Relaxed structures from a DFT study of TiF3 adsorbed on Si/Ti-terminated C54-TiSi2(131) (axes a < b < c)

They can include metastable forms and reference structures, such as a clean host or a free molecule. Learned potentials proposed many of the starting structures, and made any amorphous part.

A slab (F3Si48Ti25), relaxed in rev-vdW-DF2 with the first 36 atoms held:
76
Lattice="11.2998 0 0 -0.3276 9.7828 0 0 0 25" pbc="T T F"
Ti 2.534 0.134 6.02
Si -0.004 1.211 6
Si 8.731 2.317 6.04
Ti 6.192 3.394 6.02
Si 3.653 4.472 6
Si 1.088 5.578 6.04
Ti 9.849 6.655 6.02
Si 7.311 7.733 6
Si 4.746 8.839 6.04
Si 6.667 0.95 6.575
Si 4.103 2.057 6.615
Ti 1.564 3.134 6.596
Si 10.325 4.211 6.575
Si 7.76 5.317 6.615
Ti 5.221 6.395 6.596
Si 2.682 7.472 6.575
Si 0.117 8.578 6.615
Ti 8.879 9.656 6.596
Si 4.083 0.167 8.302
Si 1.518 1.274 8.342
Ti 10.279 2.351 8.322
Si 7.74 3.428 8.302
Si 5.175 4.535 8.342
Ti 2.636 5.612 8.322
Si 0.098 6.689 8.302
Si 8.832 7.796 8.342
Ti 6.294 8.873 8.322
Si 8.189 1.013 8.918
Ti 5.651 2.09 8.898
Si 3.112 3.168 8.878
Si 0.547 4.274 8.918
Ti 9.308 5.351 8.898
Si 6.769 6.428 8.878
Si 4.204 7.535 8.918
Ti 1.666 8.612 8.898
Si 10.427 9.69 8.878
Si 0.521 2.378 10.618
Si 9.272 3.492 10.645
Si 4.159 5.655 10.619
Si 7.826 8.911 10.62
Si 5.592 0.267 10.697
Ti 3.045 1.332 10.69
Ti 6.7 4.593 10.679
Si 1.605 6.784 10.688
Ti 10.367 7.85 10.662
Ti 9.736 1.026 11.204
Si 7.226 2.153 11.207
Ti 2.081 4.301 11.199
Si 10.882 5.404 11.193
Ti 5.744 7.562 11.211
Si 3.241 8.67 11.179
Si 4.606 3.266 11.285
Si 8.279 6.519 11.283
Si 0.622 9.775 11.28
Si 8.347 4.531 12.811
Ti 7.137 0.289 12.899
Si 4.687 1.325 12.946
Ti 10.794 3.512 12.863
Ti 3.124 6.806 12.894
Si 0.668 7.786 12.896
Si 1.98 2.476 12.99
Si 5.62 5.75 13.004
Si 9.303 8.985 13.004
Ti 2.547 0.003 13.45
Si -0.03 1.036 13.49
Si 8.806 2.054 13.536
Si 3.574 4.326 13.482
Si 1.103 5.327 13.519
Si 7.247 7.61 13.459
Si 4.718 8.665 13.494
Ti 6.241 3.342 13.573
Ti 9.815 6.476 13.596
Ti 7.377 5.651 15.17
F 6.677 3.841 15.462
F 9.266 6.043 15.488
F 6.45 6.557 16.401

A slab (F3Si48Ti25), relaxed in rev-vdW-DF2 with the first 36 atoms held:
76
Lattice="11.2998 0 0 -0.3276 9.7828 0 0 0 25" pbc="T T F"
Ti 2.534 0.134 6.02
Si -0.004 1.211 6
Si 8.731 2.317 6.04
Ti 6.192 3.394 6.02
Si 3.653 4.472 6
Si 1.088 5.578 6.04
Ti 9.849 6.655 6.02
Si 7.311 7.733 6
Si 4.746 8.839 6.04
Si 6.667 0.95 6.575
Si 4.103 2.057 6.615
Ti 1.564 3.134 6.596
Si 10.325 4.211 6.575
Si 7.76 5.317 6.615
Ti 5.221 6.395 6.596
Si 2.682 7.472 6.575
Si 0.117 8.578 6.615
Ti 8.879 9.656 6.596
Si 4.083 0.167 8.302
Si 1.518 1.274 8.342
Ti 10.279 2.351 8.322
Si 7.74 3.428 8.302
Si 5.175 4.535 8.342
Ti 2.636 5.612 8.322
Si 0.098 6.689 8.302
Si 8.832 7.796 8.342
Ti 6.294 8.873 8.322
Si 8.189 1.013 8.918
Ti 5.651 2.09 8.898
Si 3.112 3.168 8.878
Si 0.547 4.274 8.918
Ti 9.308 5.351 8.898
Si 6.769 6.428 8.878
Si 4.204 7.535 8.918
Ti 1.666 8.612 8.898
Si 10.427 9.69 8.878
Si 0.512 2.389 10.62
Si 4.179 5.639 10.618
Si 1.63 6.754 10.646
Si 7.817 8.916 10.619
Si 5.591 0.263 10.689
Ti 3.053 1.33 10.663
Si 9.25 3.528 10.697
Ti 6.703 4.594 10.692
Ti 10.358 7.854 10.679
Ti 9.73 1.04 11.21
Si 7.228 2.149 11.179
Ti 2.095 4.287 11.203
Si 10.884 5.415 11.208
Ti 5.74 7.562 11.199
Si 3.241 8.666 11.194
Si 4.608 3.254 11.28
Si 8.265 6.528 11.286
Si 0.638 9.779 11.282
Si 0.706 7.793 12.81
Ti 7.11 0.284 12.895
Si 4.654 1.266 12.898
Ti 10.796 3.55 12.899
Si 8.347 4.587 12.945
Ti 3.152 6.774 12.864
Si 1.987 2.466 13.005
Si 5.637 5.739 12.992
Si 9.277 9.012 13.006
Ti 6.207 3.264 13.45
Si 11.233 1.089 13.458
Si 8.706 2.142 13.492
Si 3.628 4.296 13.491
Si 1.167 5.311 13.535
Si 7.232 7.588 13.483
Si 4.762 8.588 13.518
Ti 9.902 6.603 13.574
Ti 2.174 9.737 13.597
Ti -0.266 8.917 15.173
F 10.34 7.105 15.463
F 1.623 9.302 15.489
F 10.446 0.039 16.412

A slab (F3Si48Ti25), relaxed in rev-vdW-DF2 with the first 36 atoms held:
76
Lattice="11.2998 0 0 -0.3276 9.7828 0 0 0 25" pbc="T T F"
Ti 2.534 0.134 6.02
Si -0.004 1.211 6
Si 8.731 2.317 6.04
Ti 6.192 3.394 6.02
Si 3.653 4.472 6
Si 1.088 5.578 6.04
Ti 9.849 6.655 6.02
Si 7.311 7.733 6
Si 4.746 8.839 6.04
Si 6.667 0.95 6.575
Si 4.103 2.057 6.615
Ti 1.564 3.134 6.596
Si 10.325 4.211 6.575
Si 7.76 5.317 6.615
Ti 5.221 6.395 6.596
Si 2.682 7.472 6.575
Si 0.117 8.578 6.615
Ti 8.879 9.656 6.596
Si 4.083 0.167 8.302
Si 1.518 1.274 8.342
Ti 10.279 2.351 8.322
Si 7.74 3.428 8.302
Si 5.175 4.535 8.342
Ti 2.636 5.612 8.322
Si 0.098 6.689 8.302
Si 8.832 7.796 8.342
Ti 6.294 8.873 8.322
Si 8.189 1.013 8.918
Ti 5.651 2.09 8.898
Si 3.112 3.168 8.878
Si 0.547 4.274 8.918
Ti 9.308 5.351 8.898
Si 6.769 6.428 8.878
Si 4.204 7.535 8.918
Ti 1.666 8.612 8.898
Si 10.427 9.69 8.878
Si 5.619 0.227 10.644
Si 0.516 2.391 10.622
Si 4.178 5.662 10.618
Si 7.835 8.897 10.63
Ti 3.043 1.33 10.653
Si 9.251 3.52 10.687
Ti 6.71 4.583 10.662
Si 1.606 6.789 10.697
Ti 10.365 7.85 10.678
Ti 9.74 1.038 11.194
Si 7.226 2.141 11.203
Ti 2.087 4.317 11.174
Si 10.885 5.408 11.179
Si 3.238 8.68 11.218
Si 0.953 0.001 11.304
Si 4.608 3.283 11.269
Si 8.268 6.507 11.29
Ti 5.744 7.556 11.269
Si 4.662 1.279 12.707
Ti 7.13 0.246 12.89
Si 1.946 2.489 12.934
Ti 10.775 3.541 12.884
Si 8.314 4.492 12.94
Ti 3.158 6.787 12.892
Si 0.703 7.823 12.949
Si 5.623 5.65 12.985
Si 9.297 8.993 12.969
Si 11.239 1.062 13.496
Si 8.765 2.054 13.522
Si 3.522 4.308 13.482
Si 1.1 5.372 13.515
Ti 9.868 6.507 13.451
Si 7.348 7.51 13.467
Si 4.791 8.595 13.547
Ti 2.581 0.059 13.579
Ti 6.172 3.168 13.579
Ti 4.989 0.813 15.194
F 3.072 0.577 15.459
F 5.708 2.615 15.45
F 5.487 9.692 16.503

A slab (F3Si48Ti25), relaxed in rev-vdW-DF2 with the first 36 atoms held:
76
Lattice="11.2998 0 0 -0.3276 9.7828 0 0 0 25" pbc="T T F"
Ti 2.534 0.134 6.02
Si -0.004 1.211 6
Si 8.731 2.317 6.04
Ti 6.192 3.394 6.02
Si 3.653 4.472 6
Si 1.088 5.578 6.04
Ti 9.849 6.655 6.02
Si 7.311 7.733 6
Si 4.746 8.839 6.04
Si 6.667 0.95 6.575
Si 4.103 2.057 6.615
Ti 1.564 3.134 6.596
Si 10.325 4.211 6.575
Si 7.76 5.317 6.615
Ti 5.221 6.395 6.596
Si 2.682 7.472 6.575
Si 0.117 8.578 6.615
Ti 8.879 9.656 6.596
Si 4.083 0.167 8.302
Si 1.518 1.274 8.342
Ti 10.279 2.351 8.322
Si 7.74 3.428 8.302
Si 5.175 4.535 8.342
Ti 2.636 5.612 8.322
Si 0.098 6.689 8.302
Si 8.832 7.796 8.342
Ti 6.294 8.873 8.322
Si 8.189 1.013 8.918
Ti 5.651 2.09 8.898
Si 3.112 3.168 8.878
Si 0.547 4.274 8.918
Ti 9.308 5.351 8.898
Si 6.769 6.428 8.878
Si 4.204 7.535 8.918
Ti 1.666 8.612 8.898
Si 10.427 9.69 8.878
Si 5.62 0.227 10.644
Si 0.517 2.392 10.622
Si 4.179 5.662 10.618
Si 7.836 8.897 10.631
Ti 3.045 1.33 10.654
Si 9.252 3.521 10.687
Ti 6.712 4.584 10.663
Si 1.607 6.79 10.697
Ti 10.366 7.851 10.679
Ti 9.741 1.039 11.193
Si 7.227 2.142 11.203
Ti 2.088 4.318 11.174
Si 10.886 5.409 11.18
Si 3.239 8.681 11.218
Si 0.954 0.002 11.304
Si 4.609 3.283 11.27
Si 8.269 6.507 11.29
Ti 5.745 7.556 11.268
Si 4.663 1.28 12.707
Ti 7.132 0.247 12.89
Si 1.948 2.489 12.933
Ti 10.777 3.542 12.885
Si 8.315 4.493 12.939
Ti 3.16 6.787 12.892
Si 0.704 7.824 12.949
Si 5.624 5.651 12.985
Si 9.298 8.994 12.97
Si 11.24 1.063 13.496
Si 8.768 2.053 13.522
Si 3.523 4.309 13.482
Si 1.102 5.373 13.514
Ti 9.87 6.508 13.452
Si 7.35 7.511 13.467
Si 4.795 8.594 13.547
Ti 2.584 0.059 13.58
Ti 6.174 3.168 13.58
Ti 4.996 0.811 15.194
F 3.078 0.577 15.46
F 5.707 2.615 15.45
F 5.499 9.694 16.502
